Simulation summary

HSE06 on r2SCAN+rVV10 geometries gives an unsupported 8-cation-layer (011) slab cleaved from ferroelectric o-HfO2 (Pca21) (polar axis c, at -1.5% biaxial strain, with 1 × (OH⁻ added on the positive face and H⁺ added on the negative face) per 36 Å² cell) (remark: not checked against measurements; the bare film is only metastable; sensitive to the arrangement of H) an IP − IP_bare (each from the bulk valence band edge and averaged over both faces) of 0.12 eV.

optB88-vdW on rev-vdW-DF2 geometries gives an ordered monolayer of the thiol C11H22S (R-SH → RS* + ½ H2, R = undec-10-enyl) on clean Al(111) single-crystal surface (remark: this kind of calculation missed its lab check) an optimal packing density among 3.63, 4.15 and 4.84 (lowest energy per molecule) of 4.15 molecules/nm².

DD-RSH-CAM predicts that a Pt interstitial defect in zircon-type ZrSiO4 (remark: a further charge may be stable; a lower state may be missing; this method missed its lab check) has a highest stable defect charge state of 4 e.

RPBE//rev-vdW-DF2 gives *CCCH2CH2CH(O)CO → *CCCH2CH2CH(C)O + *O over Ir(100) (remark: not checked against measurements) a reaction energy at infinite separation of the adsorbed species of 0.17 eV.

LC-ωPBE-D3(BJ)/SMD//B3LYP-D4 with no outer waters predicts that the aqueous conversion of [Ir(C6H5N3)(OH)(H2O)4]²⁺ (octahedral, singlet, ligand bound by 1 ring N, protonated at ring N) to [Ir(C6H4N3)(H2O)5]²⁺ (octahedral, singlet, ligand bound by 1 ring N) (balanced by liquid water; ligand, in any protonation state: benzotriazole) (remark: not checked against measurements) has a ΔG°(25 °C) of 8.8 kJ/mol.

DD-r2SCAN gives a defect pair of Ta incorporated on the Zr sublattice and Si incorporated on the Zr sublattice in baddeleyite (zirconium dioxide) (in its lowest form at each charge) (remark: not checked against measurements) a relaxation volume in charge state -1 with the Fermi level at the valence band maximum of 6.5 Å^3, a relaxation volume (charge state -1, electron reservoir at the CBM) of 6.2 Å^3, a rate of change of the formation energy with equibiaxial tensile strain in (001), charge -1, Fermi level at the top of the valence band of 39 meV/% and a slope of defect formation energy vs. tensile strain, uniaxial stress along [100], charge -1, Fermi level at the valence band edge of -127 meV/%.

PBEsol ΔSCF on HSE06 geometries gives an O atom (bonded to 2 Si at 1.60 to 1.62 Å with an angle of 125°; 4.2 Å from the defect's centre; 2.8 Å into the amorphous SiO2 from the interface) at an O vacancy (charge 0; 2.9 Å into the amorphous SiO2 from the interface) in a stack of Al2O3 on SiO2 (both amorphous) (remark: atoms' shifts narrowly missed their lab check; one small model of the interface; includes this model's interface dipole) an O 1s BE shift (reference: mean peak position inside the amorphous Al2O3, defect absent) of 0.56 eV, a ΔE_init(O 1s) relative to the mean binding energy inside defect-free a-Al2O3 of 0.01 eV and a screening contribution to the O 1s binding-energy shift with respect to the average inside the a-Al2O3 without the defect of 0.55 eV.

DFT (r2SCAN) predicts that an O atom (bonded to 3 In and 1 Ga; 2.77 Å from the defect) at an O vacancy holding one H (charge +1; as H on metal; the missing O was bonded to 1 In, 1 Ga and 1 Zn; nearest metals Zn at 1.8 Å, In at 2.0 Å, Ga at 2.5 Å, Ga at 3.3 Å and In at 3.7 Å) in amorphous phase of InGaZnO4 (3 K/ps quench) (remark: such values missed their lab check; a learned potential made the glass) has a ¹⁷O NMR quadrupolar coupling parameter C_Q of -1.62 MHz and an asymmetry ηQ of the quadrupole coupling tensor of 0.34.